Computed values

With r²SCAN+rVV10, we obtain for monoclinic AlCoCl6 (C2, monoclinic) (remark: doubtful) a CBM effective mass of 4.57 m_e. Calculations on a 2D sheet of trigonal TiP2O6F2 (P-3m1, trigonal) (1 layer thick) with HSE06+D3 yield a CBM effective mass of 0.99 m_e. Calculations on tetragonal InFrO2 (I-42d, tetragonal) with GGA-PBEsol yield a CBM effective mass of 0.25 m_e. Calculations on triclinic NbSe2Cl2 (P-1, triclinic) with HSE06+D3 (remark: doubtful) yield a CBM effective mass of 1.22 m_e.